First-principles data

compound & symmetry & case & functional & result \\
\hline
MgTaCoIr & F-43m & (100) surface, ending in half a plane of MgTa over CoIr & r2SCAN meta-GGA & m_loc of the uppermost Co sites 1.44 Bohr magnetons \\
BaCaFeF7 & P2/c & (010) surface, ending in half a plane of F over 2 F & r2SCAN+U & m_loc of the uppermost Fe sites 4.00 Bohr magnetons \\
IrNi₇(110) & Fm-3m & top layer a half layer of Ni, then Ni₃Ir & r2SCAN meta-GGA & m_loc of the uppermost Ni sites 0.91 Bohr magnetons; m_loc of the uppermost Ir sites 0.78 Bohr magnetons \\
MnNiO₂F₂(110) & P2/c & top layer F, then O & r2SCAN+U & m_loc of the uppermost Ni sites 1.69 Bohr magnetons; m_loc of the uppermost Mn sites 2.45 Bohr magnetons \\
pyrochlore Mn₂Y₂O₇(211) & - & top layer a half layer of YMn, then 2 O & r2SCAN+U & m_loc of the uppermost Mn sites 2.44 Bohr magnetons \\
GaMnSr₂O₅(110) & Ima2 & top layer a half layer of Mn, then SrO & r2SCAN+U & m_loc of the uppermost Mn sites 3.68 Bohr magnetons \\
WCuO₃F₂(010) & P2₁/m & top layer a half layer of Cu, then OF & r2SCAN meta-GGA & m_loc of the uppermost Cu sites 0.67 Bohr magnetons \\
Cr₅Se₈(20-1) & C2/m & top layer a half layer of Cr, then 3 Se & r2SCAN meta-GGA & m_loc of the uppermost Cr sites 3.31 Bohr magnetons \\